PBEsol (partly with r2SCAN force constants) + T-matrix and Boltzmann transport predicts that an interstitial As atom in bixbyite indium oxide (charge +3, defect conc. 1E20 cm-3, w/o free-carrier scattering) (remark: the same calculation in r2SCAN missed its lab check on dopants that give free carriers; the defect's scattering is probably a little low; rough, as an atom is too loosely held to be harmonic) has a κ_ph at 300 K for a 20 nm phonon-boundary scattering length of 2.64 W/m·K, a κ_ph at 300 K for a 100 nm phonon-boundary scattering length of 3.36 W/m·K and a κ_ph at 300 K for a 1000 nm phonon-boundary scattering length of 4.04 W/m·K.

HSE06 (partly with r2SCAN force constants) + T-matrix and Boltzmann transport predicts that substitutional Ge on the B site in zinc-blende boron phosphide (charge +1, defect conc. 1E20 cm-3, w/o free-carrier scattering) (remark: the same calculation in r2SCAN missed its lab check on dopants that give free carriers; from a small supercell, whose images affect the defect strongly) has a mode-averaged phonon scattering rate at 1.5 THz due solely to defect-induced mass disorder of 0.15 ns⁻¹, a mode-averaged phonon scattering rate at 2 THz due solely to defect-induced mass disorder of 0.52 ns⁻¹, a mode-averaged phonon scattering rate at 3 THz due solely to defect-induced mass disorder of 3.8 ns⁻¹, a mode-averaged phonon scattering rate at 4 THz due solely to defect-induced mass disorder of 23 ns⁻¹, a mode-averaged phonon scattering rate at 6 THz due solely to defect-induced mass disorder of 250 ns⁻¹ and a mode-averaged phonon scattering rate at 8 THz due solely to defect-induced mass disorder of 85 ns⁻¹.

r2SCAN+rVV10 gives the reaction Ru(dmbd)(CO)3 → Ru(CO)3* + dmbd* (Ru(dmbd)(CO)3 = tricarbonyl(2,3-dimethylbutadiene)ruthenium) at a full inhibitor layer of 3-hexyne (bound by hexyne → C6H9* + ½ H2; 2.7 per nm²), less one molecule per cell, on bare Cu(111) (1.48 nm² cell) (remark: an unconfirmed saddle; the inhibitors move aside, over an unknown barrier) a shortest reacting Ru–C distance at the TS (of 4) of 2.22 angstrom, a longest reacting Ru–C distance at the TS (of 4) of 2.92 angstrom, a Ru–Cu distance of the forming or breaking bond in the activated complex of 3.17 angstrom and a C–Cu distance of the forming or breaking bond in the activated complex of 2.92 angstrom.

HSE06 ΔSCF on r2SCAN geometries predicts that Al on Hf's site next to Al on Zr's site in HfZrO4 (Pc) (polar orthorhombic phase, Hf and Zr in alternate (001) planes, charge -2, atom: Al with 6 O at 1.88 to 2.16 Å, part of the defect) (remark: such values missed their lab check, which had only other elements) has an Al 2p binding energy minus that of aluminum substituting for hafnium in charge state -1 of -0.44 eV.

PBE0-D3(BJ) predicts that the gas-phase reaction AlHF2 → AlF + HF has a transition-state imaginary frequency, given as a positive number of 1338 cm⁻¹, an Al–F distance in the transition state, breaking bond of 1.856 angstrom, an Al–H distance in the transition state, breaking bond of 1.715 angstrom and a length of the forming F-H bond in the transition state of 1.234 angstrom.

r2SCAN with semicore states gives the 96 O atoms in reduced-density amorphous InGaZnO4 (ρ = 5.24 g cm⁻³) (defect-free, melt-quenched sample 5) (remark: such values missed their lab check; a learned potential made the glass) a mean absolute ¹⁷O quadrupolar coupling constant C_Q over all sites of 4.03 MHz, an average absolute nuclear quadrupole coupling constant (C_Q) of ¹⁷O for the 62 sites with 3-fold metal coordination of 4.80 MHz and an average absolute nuclear quadrupole coupling constant (C_Q) of ¹⁷O for the 33 sites with 4-fold metal coordination of 2.57 MHz.

transition-state theory on optB88-vdW//r2SCAN+rVV10 gives aniline adsorbed on bare a-HfO2 (1.19 nm² supercell, gas pressure 10 Pa) (remark: not checked against measurements; one patch of a glass that a learned potential made) a log10(θ) at adsorption-desorption equilibrium for the intact molecule, 250 °C, reactions ignored of 0.0.

RPBE//rev-vdW-DF2 predicts that Pt(acac)2 adsorbed on Si-terminated PtSi(011) (axes b < a < c) (acac: acetylacetonate) (remark: the same calculation in rev-vdW-DF2 missed its lab check) has an adsorption energy E_ads (negative = bound) of -0.41 eV and a ΔE_f [Pt(s), CH4(g), H2O(g), H2(g) reference] of 13.35 eV.

LAK predicts that cubic Laves phase Al2Lu (Fd-3m) (after r2SCAN structural relaxation) has a Sharvin conductance per unit area through the (001) plane of 0.522 ×10¹⁵ S/m², a Sharvin conductance per unit area through the (110) plane of 0.537 ×10¹⁵ S/m² and a Sharvin conductance per unit area through the (111) plane of 0.542 ×10¹⁵ S/m².

r2SCAN predicts that (001) cleavage of tungsten disilicide (I4/mmm) (C11b phase, cleavage between adjacent Si layers, interlayer spacing 1.32 Å) has a traction at a rigid opening displacement of 1.4 Å of 20.7 GPa, a traction at a rigid opening displacement of 1.9 Å of 8.86 GPa, a traction at a rigid opening displacement of 2.6 Å of 2.84 GPa and a traction at a rigid opening displacement of 3.6 Å of 0.73 GPa.

ωB97M-V/C-PCM//B3LYP-D4 predicts that the aqueous cleavage of the Si-O bond of Si(OH)F2-OH by H3PO4 (3 further explicit waters, etchant at 1 mol/L, associative path) (remark: this method missed its lab check) has a ΔG of the reactant complex vs. separated reactants (25 °C) of 14.1 kJ/mol, a free energy of the Si–O bond-forming transition state TS1 relative to the isolated reactants at 25 °C of 27.6 kJ/mol, a relative Gibbs energy of intermediate 1 (adduct, 25 °C, separated reactants = 0) of 16.3 kJ/mol, a ΔG of the second intermediate vs. separated reactants (adduct, 25 °C) of 31.3 kJ/mol, a Gibbs free energy of the third intermediate (adduct) relative to the separated reactants at 25 °C of 30.8 kJ/mol and a ΔG‡ for Si-O bond cleavage via TS3 measured from the separated reactants at 25 °C of 30.4 kJ/mol.

transition-state theory on optB88-vdW//r2SCAN+rVV10 predicts that the reaction [C2H5O]* + Ru(dmbd)(CO)3 → [C2H5O]Ru(dmbd)(CO)2* + CO (Ru(dmbd)(CO)3 = tricarbonyl(2,3-dimethylbutadiene)ruthenium) at a full inhibitor layer of ethanol (bound by EtOH → C2H5O* + ½ H2; 6.7 per nm²) on clean TiN(100) (1.78 nm² supercell, gas pressure 10 Pa) (remark: not checked against measurements; from a constrained structure, not a true saddle; the final products' energy is unknown; with estimated vibrations) has a log10 of the net turnover frequency in s⁻¹ at 150 °C, neglecting competing reactions of -63.6, a log10 of the net turnover frequency in s⁻¹ at 250 °C, neglecting competing reactions of -52.1 and a log10 of the net turnover frequency in s⁻¹ at 350 °C, neglecting competing reactions of -44.3.

unimolecular rate theory on ωB97M-V//PBE0-D3(BJ) predicts that gaseous NbBr4 (10 Pa in 100 Pa N2) (remark: this method missed its lab check on main-group rates) has a log10 of the upper-bound overall first-order rate of one-step unimolecular decomposition in s⁻¹ at 100 °C of -27.7, a log10 of the upper-bound overall first-order rate of one-step unimolecular decomposition in s⁻¹ at 200 °C of -18.7, a log10 of the upper-bound overall first-order rate of one-step unimolecular decomposition in s⁻¹ at 300 °C of -13.0, a log10 of the upper-bound overall first-order rate of one-step unimolecular decomposition in s⁻¹ at 400 °C of -9.1 and a temperature at which the upper bound on the total single-step unimolecular decomposition rate constant reaches 0.01 s⁻¹ of 740 °C.

PBE0-D3(BJ) gives the gas-phase reaction NiHI → Ni + HI (remark: not checked against measurements; spin-orbit coupling is treated only roughly; a ground state's spin is unsure) a ΔrH(298 K) of 195.0 kJ/mol and a molar reaction entropy Δ_rS_m at 298 K and 1 bar of 95 J/(mol K).

PBEsol predicts that the band of the O-H stretch of OH bonded to Mo (one mode per cell) at the reacting site after the step O-MoF5* + H2O → O-MoF4(OH)* + HF (earlier: MoF6 binds at O-H and loses F as HF) on hydroxyl-terminated α-Al2O3(0001) (15.3 μ-OH/nm²) (cell covering 1.4 square nanometres) (remark: not checked against measurements; the product may have lower forms) has an out-of-plane IR intensity per cell of 38 km/mol.

r2SCAN-D4/SMD//B3LYP-D4 with no outer waters and a literature proton hydration energy gives the deprotonation of [Ta(C2H3O2)(OH)4(H2O)] to [Ta(C2H3O2)(OH)5]⁻ and H⁺ in aqueous solution (ligand, in any protonation state: acetate) (remark: the same calculation in ωB97M-V/SMD missed its lab check; the method's mean absolute error on like measurements is 4.0 log units) an acidity constant pK_a at 25 °C of 6.7.